Calculated properties

Calculations on the (100) surface of Cs2AgBiCl6 in I4/m (3.8 Å film) with r2SCAN meta-GGA yield an EA of 5.32 eV.